DFT results

We ran LDA on polar orthorhombic (Pca21) Hf0.5Zr0.5O2 with Gd on 3.12% of the cation sites, Ga on 3.12% of the cation sites and compensating vacancies on 1.56% of the O sites (stress-free, one quasi-random Hf15Zr15GdGaO63 cell, uniform polarization reversal with oxygen crossing the cation planes, through Pbcm) (remark: not checked against measurements) and found that its ferroelectric switching barrier is 132.1 meV per formula unit, its energy of the polarization-reversed state with respect to the starting state, for a fixed dopant arrangement is 5.7 meV per formula unit and its switched charge density along c divided by two (P_s) is 67.7 μC/cm2.